Simulation summary

Task: estimate the PBEsol result for a P dopant on an As site (P_As) in rhombohedral Ba2Pt6GeAs (R-3m) (sublattice concentration 1/4).
Answer: electronic DOS in a window of about ±0.4 eV centered on the Fermi energy 0.407 states/eV per atom

Q: What does HSE06 give for orthorhombic Nb13Rh3 (Amm2)?
A: The electronic DOS in a window of about ±0.4 eV centered on the Fermi energy is 0.640 states/eV per atom.

Q: What does HSE06 give for WP2 (Cmc21)?
A: The electronic DOS in a window of about ±0.4 eV centered on the Fermi energy is 0.130 states/eV per atom.

Q: What does r²SCAN give for triclinic La6IrP2Se3 (P-1)?
A: The electronic DOS in a window of about ±0.4 eV centered on the Fermi energy is 0.535 states/eV per atom.

Q: What does PBEsol give for a Mo dopant on a Pt site (Mo_Pt) in L11 PtCu (sublattice concentration 1/16)?
A: The electronic DOS in a window of about ±0.4 eV centered on the Fermi energy is 0.570 states/eV per atom.

Task: estimate the rev-vdW-DF2 result for orthorhombic Ni10As2TeSe3 (Amm2).
Answer: electronic DOS in a window of about ±0.4 eV centered on the Fermi energy 0.783 states/eV per atom and ΔE_mix vs. I4/mmm Ni5AsTe2 and I4/mmm Ni5AsSe2 -0.074 meV per atom

Task: estimate the HSEsol result for a Pt dopant on an Ir site (Pt_Ir) (next to 6 Gd and 3 In) in trigonal GdIrIn (P31m) (sublattice concentration 1/9).
Answer: electronic DOS in a window of about ±0.4 eV centered on the Fermi energy 0.524 states/eV per atom, spin polarisation of the electronic states near the Fermi level 10.24 %, total spin moment per cell 64.67 μ_B and maximum site-projected spin moment 7.123 μ_B

Q: What does HSE06 give for Hf3Co3Ga (Cmcm)?
A: The electronic DOS in a window of about ±0.4 eV centered on the Fermi energy is 0.502 states/eV per atom.

Q: What does vdW-DF-C09 give for PdNi5 (P-3m1)?
A: The electronic DOS in a window of about ±0.4 eV centered on the Fermi energy is 1.519 states/eV per atom, the spin polarisation of the electronic states near the Fermi level is -63.67 % and the maximum site-projected spin moment is 0.680 μ_B.

Task: estimate the PBEsol result for Ta substituting for Sc in ScNi2Al2 (P4/nmm) (1 in 8).
Answer: electronic DOS in a window of about ±0.4 eV centered on the Fermi energy 0.663 states/eV per atom

Q: What does MVS give for tetragonal LaYSbO2 (I4mm)?
A: The electronic DOS in a window of about ±0.4 eV centered on the Fermi energy is 0.156 states/eV per atom.

Task: estimate the PBEsol result for a neutral O monovacancy (V_O) (site 2 of 2) in rhombohedral Sr3RuO6 (R-3) (supercell size: 40 atoms).
Answer: electronic DOS in a window of about ±0.4 eV centered on the Fermi energy 0.349 states/eV per atom, spin polarisation of the electronic states near the Fermi level 91.15 %, total spin moment per cell 10 μ_B and maximum site-projected spin moment 1.388 μ_B

Q: What does r²SCAN give for a Ti dopant on a Ca site (Ti_Ca) in rhombohedral Ca2RhIn3 (R-3m) (sublattice concentration 1/8) (remark: doubtful)?
A: The electronic DOS in a window of about ±0.4 eV centered on the Fermi energy is 0.548 states/eV per atom, the total spin moment per cell is 1.669 μ_B and the maximum site-projected spin moment is 1.754 μ_B.

Q: What does PBEsol give for a neutral Zn monovacancy (V_Zn) (8-fold site) in monoclinic La3Ag5Zn6 (C2/m) (supercell size: 28 atoms)?
A: The electronic DOS in a window of about ±0.4 eV centered on the Fermi energy is 0.618 states/eV per atom.

Task: estimate the PBEsol result for a P dopant on a Te site (P_Te) (site 3 of 3) in triclinic Sc5SiTe5 (P-1) (sublattice concentration 1/15).
Answer: electronic DOS in a window of about ±0.4 eV centered on the Fermi energy 0.257 states/eV per atom

Q: What does LDA give for monoclinic Sn5Se5S (C2/m)?
A: The electronic DOS in a window of about ±0.4 eV centered on the Fermi energy is 0.425 states/eV per atom.

Q: What does rev-vdW-DF2 give for the neutral C self-interstitial (C_i) in hexagonal Ti2Nb3CN4 (P-6m2) (supercell size: 40 atoms)?
A: The electronic DOS in a window of about ±0.4 eV centered on the Fermi energy is 0.416 states/eV per atom.

Task: estimate the HSE06 result for neutral antisite Y on the Sc sublattice (Y_Sc) (site 2 of 3) in monoclinic YSc5S6 (C2/m) (supercell size: 36 atoms).
Answer: electronic DOS in a window of about ±0.4 eV centered on the Fermi energy 0.426 states/eV per atom

Q: What does PBEsol give for tetragonal Mg2MnAu9 (P4/mmm) (remark: doubtful)?
A: The electronic DOS in a window of about ±0.4 eV centered on the Fermi energy is 0.357 states/eV per atom.

Task: estimate the rVV10 result for a Ga dopant on a Pt site (Ga_Pt) (next to 6 Se) in monoclinic PtSeTe (C2/m) (sublattice concentration 1/12).
Answer: electronic DOS in a window of about ±0.4 eV centered on the Fermi energy 0.329 states/eV per atom

Task: estimate the r²SCAN-L result for I substituting for Te in Pd6SnTe2 (P-62m) (1 in 6).
Answer: electronic DOS in a window of about ±0.4 eV centered on the Fermi energy 0.423 states/eV per atom

Task: estimate the LDA result for a neutral O interstitial in Ru6IrAg (P4/mmm) (32-atom cell).
Answer: electronic DOS in a window of about ±0.4 eV centered on the Fermi energy 1.106 states/eV per atom

Q: What does mBEEF give for η-Ti3N2 (R-3m)?
A: The electronic DOS in a window of about ±0.4 eV centered on the Fermi energy is 0.445 states/eV per atom.

Q: What does HISS give for a Ga dopant on a Zn site (Ga_Zn) in trigonal CaAu2AgZn2 (P-3m1) (sublattice concentration 1/12)?
A: The electronic DOS in a window of about ±0.4 eV centered on the Fermi energy is 0.306 states/eV per atom.